Simulation summary

| compound | symmetry | method | reflectance (450 nm) [%] | reflectance (550 nm) [%] | reflectance (633 nm) [%] | reflectance (650 nm) [%] |
|---|---|---|---|---|---|---|
| orthorhombic Ga2AuTi | Cmcm | DFT (r2SCAN) | 52 | 55 | 58 | 58 |